Simulation summary

Task: estimate the harmonic transition-state theory on optB88-vdW//rev-vdW-DF2 result for *SiHN(C(CH3)(NCH3))(CH3) → *SiN(C(CH3)(NCH3))(CH3) + *H over Ru(10-11) (remark: the same calculation in rev-vdW-DF2 missed its lab check on barriers; no saddle, as the path falls straight to the products).
Answer: log10 of the forward rate constant in s⁻¹ (200 °C) 8.5, log10 of the forward rate constant in s⁻¹ (300 °C) 9.3, log10 of the forward rate constant in s⁻¹ (400 °C) 9.9 and log10 of the backward rate constant in s⁻¹ (300 °C, per site at unit coverages) 5.3